With r2SCAN, we obtain for SnSi3 in P-4m2 (at 0.5 GPa) a lattice parameter along the a axis of 4.024 angstrom, a lattice parameter c of 5.740 angstrom, a ρ of 3.626 g/cm³, a mean nearest-neighbor separation of 2.433 angstrom, a min. Sn–1NN distance of 2.556 angstrom and a longest Sn bond length in the first coordination shell of 2.556 angstrom.